Simulation summary

Q: What does ωB97X-D3(BJ) give for the protolytic cleavage of a ligand from TaF5 by CH3CH(CH3)OH yielding Ta(CH3CH(CH3)O)F4 and HF in the gas phase?
A: The entropy of the singlet transition state relative to the separated reactants at 298 K and 1 bar is -174.8 J/(mol K) and the ZPVE term in the enthalpy barrier for the singlet channel with respect to infinitely separated reactants is -2.2 kJ/mol.

Q: What does ωB97X-D3(BJ) give for the abstraction reaction Zn(C2H5)2 + H → Zn(C2H4)(C2H5) + H2 in the gas phase?
A: The entropy of the doublet transition state relative to the separated reactants at 298 K and 1 bar is -86.6 J/(mol K) and the ΔE_ZPE (doublet TS minus separated reactants) is -6.9 kJ/mol.

Task: estimate the ωB97X-D3(BJ) result for the gas-phase reaction Mo(CO)5 + Si(NH2)4 → MoH(NHSi(NH2)3)(CO)5 (second reactant: a molecular model of an amino group; surface modeled: silicon nitride).
Answer: entropy of the singlet transition state relative to the separated reactants at 298 K and 1 bar -160.4 J/(mol K) and ZPVE term in the enthalpy barrier for the singlet channel with respect to infinitely separated reactants -11.1 kJ/mol

Q: What does ωB97X-D3(BJ) give for the gas-phase reaction Si(CH3)2(N(CH3)2)2 + B(OH)(OSiH3)2 → Si(CH3)2(N(CH3)2)(OB(OSiH3)2) + HN(CH3)2 (second reactant: a molecular model of boron's hydroxyl; surface modeled: silica)?
A: The entropy of the singlet transition state relative to the separated reactants at 298 K and 1 bar is -204.0 J/(mol K) and the ZPVE term in the enthalpy barrier for the singlet channel with respect to infinitely separated reactants is 11.7 kJ/mol.